Computed values

- polar orthorhombic (Pca21) HfO2 with Gd on 6.25% of the cation sites and compensating vacancies on 1.56% of the O sites, (111) film at -2% biaxial strain, one quasi-random Hf30Gd2O63 cell, single domain, axis 1 the long one and 3 along the polarization as counted from fluorite: r2SCAN+rVV10 (remark: not checked against measurements) e33 -1.72 C/m2, e31 -1.02 C/m2, e32 -1.50 C/m2, e15 -0.12 C/m2, e24 0.69 C/m2
- polar Pca2₁ phase of ZrO2 with 6.25 cat.% Sr and compensating vacancies on 3.12% of O sites, (111) film at 0% biaxial strain, one quasi-random Zr30Sr2O62 cell, single domain, axis 1 the long one and 3 along the polarization as counted from fluorite: DFT (PBEsol) (remark: not checked against measurements) e33 -1.44 C/m2, e31 -1.09 C/m2, e32 -1.94 C/m2, e15 -0.28 C/m2, e24 0.61 C/m2
- wz-AlN:Zn,Zr with 8.33% Zn and 8.33% Zr as percentages of all cation sites, (0001) film at 0% biaxial strain, one quasi-random Al40Zn4Zr4N48 cell, single domain: r2SCAN meta-GGA (remark: not checked against measurements) e33 1.70 C/m2, e31 -0.64 C/m2, e15 -0.32 C/m2, effective thin-film piezoelectric coefficient e31,f -1.23 C/m2
- polar Pca2₁ ZrO2 with cation-site fractions of 3.12% Ba and 6.25% Nb, stress-free, one quasi-random Zr29Nb2BaO64 cell, single domain, axis 1 the long one and 3 along the polarization as counted from fluorite: DFT-LDA (remark: not checked against measurements) e33 -1.90 C/m2, e31 -1.52 C/m2, e32 -1.81 C/m2, e15 -0.17 C/m2, e24 0.87 C/m2
- Lu-doped wurtzite GaN with Lu on 8.33% of cation sites, (0001) film at -1% biaxial strain, one quasi-random Ga44Lu4N48 cell, single domain: DFT (PBEsol) (remark: not checked against measurements) e33 0.80 C/m2, e31 -0.54 C/m2, e15 -0.34 C/m2, effective thin-film piezoelectric coefficient e31,f -0.79 C/m2
- polar Pca2₁ phase of Hf0.5Zr0.5O2 with 6.25 cat.% Sr and compensating vacancies on 3.12% of O sites, stress-free, one quasi-random Hf15Zr15Sr2O62 cell, single domain, axis 1 the long one and 3 along the polarization as counted from fluorite: r2SCAN+rVV10 (remark: not checked against measurements) e33 -1.47 C/m2, e31 -1.22 C/m2, e32 -1.85 C/m2, e15 -0.27 C/m2, e24 0.53 C/m2
- polar Pca2₁ phase of HfO2 with 18.8 cat.% Lu and compensating vacancies on 4.69% of O sites, stress-free, one quasi-random Hf26Lu6O61 cell, single domain, axis 1 the long one and 3 along the polarization as counted from fluorite: HSE06 hybrid DFT (remark: not checked against measurements; the polar phase is strongly distorted; a more distorted form of the stress-free polar phase is lower) e33 0.19 C/m2, e31 0.60 C/m2, e32 -0.13 C/m2, e15 0.30 C/m2, e24 0.72 C/m2
- O-doped wurtzite Al0.83Sc0.17N with O on 6.25% of anion sites and charge-compensating vacancies on 2.08% of cation sites, stress-free, one quasi-random Al39Sc8N45O3 cell, single domain: DFT-LDA (remark: not checked against measurements) e33 2.38 C/m2, e31 -0.73 C/m2, e15 -0.31 C/m2, effective thin-film piezoelectric coefficient e31,f -1.93 C/m2